DFT results

Li2ZnGeO4 [Pc] | r²SCAN | average volume per atom: 10.8 Å^3/atom
tetragonal CaWO4 | an estimate of Ce³⁺'s light (r2SCAN+U ΔSCF and a learned potential's force constants, scaled to measurement) | estimated Ce³⁺ 5d→4f emission energy: 3.03 eV